Computed values

Calculations on interstitial W at the Frank partial of vacancy type in Si in Fd-3m (Burgers vector 1/3⟨111⟩, line along ⟨110⟩, fault plane (111), core structure: 5/7 ring, with every atom fourfold, one defect per 15.4 Å of line) with r2SCAN meta-GGA yield a shortest interatomic distance to W at the core in charge state 0 of 2.31 Å, a Löwdin charge on W at the dislocation core in charge state 0 of 0.16 e, a distance r from the core center, most stable site, charge state 0 of 0.8 Å and an excess Voronoi volume, in the undecorated dislocation core, of the lowest-energy site for defect charge 0 of 0.5 %.
With PBEsol on HSE06 geometries, we obtain for a S(O) center in hafnium zirconate in #7 (polar orthorhombic phase, Hf and Zr in alternate (001) planes, charge +3, spin 1/2, on the O site with 2 Hf and 1 Zr at a mean 2.11 Å, about C1 symmetry, nucleus: O with 2 Hf at 2.01 to 2.14 Å and 2 Zr at 2.23 to 2.33 Å, 4.15 Å from the atom with the most spin) (remark: this charge is never the stable one) an isotropic ¹⁷O HFCC of -3.60 MHz, a ¹⁷O anisotropic HFCC A_aniso (A∥ = A_iso + 2A_aniso) of -3.62 MHz, a ¹⁷O quadrupole coupling constant of -1.42 MHz and a Voronoi spin population of the atom of 0.022 electrons.